Crystal  Symmetry  System  Method  Remark  Result
Co3Pd2Ge3  P3m1, no. 156  keeping the Co3Pd2Ni3 lattice  HSE06 hybrid DFT  -  density of states N(E) averaged over approximately EF ± 0.2 eV 0.273 states/eV per atom; DOS spin polarization near EF -11.64 %; largest atomic spin magnetic moment 1.831 μB
La3Ru2Ge3  C2/m, no. 12  biaxial ε∥ = -1%, (010) plane  r2SCAN meta-GGA  -  density of states N(E) averaged over approximately EF ± 0.2 eV 0.484 states/eV per atom; strain energy 2.013 meV atom⁻¹; average in-plane stress (tensile positive) -1.397 GPa
LiMg2La  Fm-3m, no. 225  -  v2-sregTM  -  calculated bandgap 0.00 eV
BaRa2Sc3Si3H3  R3  -  DFT (PBEsol)  doubtful: it relaxed to a cell whose proportions differ from the given one's by over 8%  atomic volume 23.4 Å³ per atom
PbInAsSe  R3m  -  LAK  doubtful: it includes the strain energy of another functional's geometry  E_form -0.39 eV/atom
K2Ge2F4ICl  Pm, no. 6  -  DFT (PBEsol)  -  E_form -2.00 eV/atom
MgZn4STe4  I-4m2, no. 119  -  DFT (PBEsol)  -  harmonic mean of the directional hole effective masses 0.243 m_e; G_Hill 21.45 GPa; modulus of elasticity (Hill average) 56.52 GPa; elastic stiffness coefficient c11 87.67 GPa; elastic stiffness coefficient c12 25.84 GPa
CuIF6  P3m1  -  DFT (PBEsol)  -  atomic volume 17.8 Å³ per atom
NaLi2AcSb2  P-3m1, no. 164  -  PET-OMat-S (machine-learned potential)  -  elastic stiffness coefficient c44 30.41 GPa; Voigt-Reuss-Hill Poisson ratio ν_VRH 0.187; longitudinal sound velocity vl (polycrystalline) 3.725 km/s; transverse acoustic velocity vT in polycrystalline form 2.311 km/s; ΘD (elastic) 255.8 K
Ti4NO  I4_1md, no. 109  -  vdW-DF2  -  E_form -1.57 eV/atom
C2N2Se3  Pnma, no. 62  at 3 GPa  DFT-LDA  doubtful  harmonic mean of the directional hole effective masses 0.811 m_e
C2ZnN2  I-42d, no. 122  -  sX-LDA  -  calculated bandgap 7.10 eV